With r2SCAN, we obtain for ZnSrF4 [Cmc2_1, no. 36] (remark: without LO-TO splitting) a highest Γ-point phonon frequency of 482 cm^-1.

With r2SCAN, we obtain for NZP-type sodium zirconium arsenate (remark: without LO-TO splitting) a highest Γ-point phonon frequency of 1011 cm^-1.